Calculated properties

Within DFT-r2SCAN, Fe5Pd7 [C2/m] is found to have a maximum on-site magnetic moment of 3.42 μ_B, a spontaneous magnetization of 1.23 T, a Fermi-level spin polarization magnitude of 61 % and a ferromagnetic stabilization energy relative to the lowest competing magnetic order of 29 meV per magnetic atom.
Bi₄Mn₃ScO₁₂ [C2] was studied in DFT-HSE06 (remark: the magnetic order is undecided), where its maximum on-site magnetic moment equals 3.32 μ_B, its spontaneous magnetization equals 0.55 T and its ferromagnetic stabilization energy relative to the lowest competing magnetic order equals 0.0 meV per magnetic atom.
Sc₃TiO₆ [Ia3̄] was studied in DFT-r2SCAN (remark: the magnetic order is undecided), where its maximum on-site magnetic moment equals 0.67 μ_B, its spontaneous magnetization equals 0.10 T and its ferromagnetic stabilization energy relative to the lowest competing magnetic order equals 1 meV per magnetic atom.
Within r²SCAN+rVV10, CoNbTe2 [P21/c] is found to have a maximum on-site magnetic moment of 1.24 μ_B, a spontaneous magnetization of 0.00 T, a Fermi-level spin polarization magnitude of 0.00 % and a ferromagnetic stabilization energy relative to the lowest competing magnetic order of -7 meV per magnetic atom.